Calculated properties

La3Pd3Bi4 (I-43d)
functional: r2SCAN+rVV10
colour CIELAB (L*): 72
colour CIELAB (a*): 0.00
colour CIELAB (b*): -1
colour CIELAB (C*): 1

Nb1 Zr3 (Cmcm)
functional: r2SCAN
colour CIELAB (L*): 82
colour CIELAB (a*): 0.00
colour CIELAB (b*): 3
colour CIELAB (C*): 4

Pd1 Rh3 Te6 (R3)
functional: r2SCAN
colour CIELAB (L*): 77
colour CIELAB (a*): -1
colour CIELAB (b*): -2
colour CIELAB (C*): 2

Al2 Au2 La1 (I4/mmm)
functional: r2SCAN
colour CIELAB (L*): 80
colour CIELAB (a*): -4
colour CIELAB (b*): 7
colour CIELAB (C*): 8

Au1 Pd3 Sn4 Sr2 (P$\bar{4}$m2)
functional: r2SCAN
colour CIELAB (L*): 83
colour CIELAB (a*): -1
colour CIELAB (b*): 13
colour CIELAB (C*): 13

Mo2 Pt5 Rh2 (C2/m)
functional: r2SCAN
colour CIELAB (L*): 88
colour CIELAB (a*): 0.00
colour CIELAB (b*): 0.00
colour CIELAB (C*): 0.00

Ba1 In1 Pt2 Sn1 (P4/nmm)
functional: r2SCAN
colour CIELAB (L*): 83
colour CIELAB (a*): -1
colour CIELAB (b*): 19
colour CIELAB (C*): 19

Mg2 Pt3 Zn1 (P$\bar{3}$m1)
functional: r2SCAN
colour CIELAB (L*): 82
colour CIELAB (a*): 2
colour CIELAB (b*): 6
colour CIELAB (C*): 6